First-principles data

Formula; Space group; Method; Wavelength (dip in reflectance) [nm]; Reflectance (dip in reflectance) [%]
cubic NbFeIrAl; F-43m; r2SCAN; 740; 48
tetragonal Mn2IrGa; P4/mmm; r2SCAN; 480; 49
YbMgAu; Pnma; r2SCAN; 610; 64
tetragonal Ti4Mn3Al; P4/mmm; r2SCAN; 650; 54
cubic Pd16S7; I-43m; r2SCAN; 400; 36
monoclinic Ca2C2At; C2/c; r2SCAN; 650; 11
cubic HfFeNi4; F-43m; r2SCAN; 440; 49
Y3Zn4Ga2; C2/m; r2SCAN; 430; 35
NiCo2Se6; C2/m; r²SCAN+rVV10; 620; 48
BaPdGa4; Pmma; r2SCAN; 620; 55
tetragonal LaAgZnGe2; I-4m2; r2SCAN; 610; 48
monoclinic MgSnSb; P21/m; r²SCAN+rVV10; 650; 47